DFT results

With DFT-LDA, we obtain for HfSnSe4 (space group Cmmm) a D(E) averaged from about 0.2 eV below to about 0.2 eV above E_F of 0.201 states/eV per atom.